Calculated properties

Cs3RbC4O4 in Amm2 / revTPSS / computed band gap 2.51 eV
Sc2VPt9 in P4/mmm, neutral v_Pt (site 2 of 4), 24 atoms/cell / PBEsol / mean outward shift of the defect site's first shell of neighbours -0.030 Å / largest shift of a host atom 0.106 Å
MnCr2TiSe6 in R3, Zn_Cr (site 1 of 2), 1 in every 6 substituted / SCAN+rVV10 (remark: doubtful: it includes the strain energy of another functional's geometry) / substitution energy 1.16 eV
TiV5Sn2 in P-4m2, Ge substituting for Sn, 1 in 8 / r2SCAN / density of states within about 0.4 eV of the Fermi level 1.273 states/eV per atom
BaCaNi2Si2 in P4mm, Lu substituting for Ba, 1 in 4 / MACE-MPA-0 (machine-learned potential) / substitution energy -0.25 eV
YAsO in Imm2, (100) slab, slab thickness = 3.9 Å / BLYP / ionization potential 3.78 eV
Ba3SrNb2O9 in P-3m1, Sc substituting for Ba (12-fold site), 1 in 9 / PBEsol (remark: doubtful: the cell's symmetry or starting geometry may have kept it from a lower structure) / substitution energy 2.14 eV
RbLi2F3 in Immm, (100) slab, slab thickness = 9.6 Å / r2SCAN / electron affinity 0.50 eV
ordered Mg0.25Cd0.75O in Pmmm / PBEsol / bulk modulus 148 GPa
Ir16NiPt in C2/m / LDA / computed band gap 0.00 eV
Mg4La2PdPt in Amm2 / LDA (VWN) / computed band gap 0.00 eV
Al4P2AsSb in I-4, neutral V_P (site 1 of 2), 40 atoms/cell / PBEsol0 (remark: doubtful: the moment doesn't fit the electron count, so bands are partly filled on this k-mesh) / computed widest gap near the Fermi level 0.622 eV / computed gap between filled and empty levels 0.000 eV / net spin moment of the cell 0.750 μB / largest spin moment on one atom 0.037 μB
Zr3Co2Zn in P4/mmm, neutral Co-on-Zr antisite (next to 8 Co and 6 Zr), 24-atom cell / r2SCAN+rVV10 (remark: doubtful: the cells may be in different spin or electronic states, so their differences needn't come from the stated change) / density of states within about 0.4 eV of the Fermi level 0.618 states/eV per atom / net spin moment of the cell 10.47 μB
BaMgH4 in Cmcm, (110) slab, slab thickness = 11.8 Å / PBEsol / electron affinity 1.20 eV
YScTi2V2Ir4 in C222 / LDA / volume 17.4 Å³ per atom
Sc2SnN in P6_3/mmc, (11-20) slab, slab thickness = 8.2 Å / r2SCAN+SOC / computed band gap 0.00 eV
UWC2 in Pnma, (001) slab, slab thickness = 11.0 Å / SG4 (remark: doubtful: it includes the strain energy of another functional's geometry) / surface energy 3.50 J/m²
Y2ScAlO6 in R-3 / PBEsol / lowest optical phonon at the zone centre (negative if imaginary) 119.6 cm⁻¹ / mean electronic relative permittivity 4.508 / long-wavelength refractive index (mean over directions) 2.123 / birefringence (extraordinary less ordinary index) -0.130
Co4NiAl5 in P4/mmm / SG4 / computed band gap 0.00 eV
SrScCuSSe2 in Cmcm / r2SCAN / volume 21.7 Å³ per atom
FeSi2 in Cmce, W_Fe (site 1 of 2), 12.5% W doping / LDA (remark: doubtful) / computed widest gap near the Fermi level 0.299 eV [measured: undoped FeSi2 (orthorhombic β, Cmce): band gap = 0.85 eV (298 K, direct)]
Mg3MnO4 in Pmmm / HSE06 / computed widest gap near the Fermi level 3.934 eV / computed gap between filled and empty levels 3.934 eV / largest spin moment on one atom 4.519 μB
Nb3W9S16Cl2Te6 in Cm, well-separated dopants / rVV10 (remark: doubtful: the cells may differ in a second way, such as a distortion that only some of them made, so their differences needn't come from the stated change) / interaction energy of the pair (negative for attraction) -0.951 eV
SrPtAl2Si in Fmm2 / PET-OMat-S (machine-learned potential) / volume 19.9 Å³ per atom
RuCoCu2 in P4/mmm / PBEsol / density of states within about 0.2 eV of the Fermi level 1.239 states/eV per atom / mean Fermi velocity 2.847 10⁵ m/s / spin polarisation near the Fermi level -38.06 % / shear modulus (Hill average) 71.31 GPa / Young's modulus (Hill average) 192.7 GPa / elastic constant C11 313.7 GPa
La2Ir3NiP4 in P-4m2, neutral P vacancy (site 1 of 3), 40-atom cell, from the pure elements / optB88-vdW (remark: doubtful: it includes the strain energy of another functional's geometry) / formation energy 1.75 eV
Hf4RhAu in P4/mmm, neutral V_Hf (12-fold site), 24 atoms/cell / LAK / density of states within about 0.4 eV of the Fermi level 0.757 states/eV per atom
ScCuSnS3 in Cmc21, Cl substituting for S (next to 1 Cu, 2 Sc and 1 Sn), 8.33% Cl / r2SCAN / lattice constant a 3.797 Å / lattice constant b 13.15 Å / lattice constant c 9.853 Å / mean distance from the doped site to its 4 nearest neighbours 2.815 Å / change in volume per atom 0.526 %
HfPd2Au in P4/mmm, neutral Pd_Hf, 32 atoms/cell / r2SCAN+SOC / density of states within about 0.4 eV of the Fermi level 0.322 states/eV per atom
Ni5GaBi in P4/mmm, neutral Bi_Ni (12-fold site), 28 atoms/cell / SOGGA / density of states within about 0.4 eV of the Fermi level 0.589 states/eV per atom
Y2Pd5Si2 in P4/mmm, neutral V_Y (12-fold site), 36 atoms/cell / HSE06 / density of states within about 0.4 eV of the Fermi level 0.360 states/eV per atom
Sc4SiSe3 in I4/mmm, (100) slab, slab thickness = 10.8 Å / PBEsol / density of states within about 0.2 eV of the Fermi level 0.376 states/eV per atom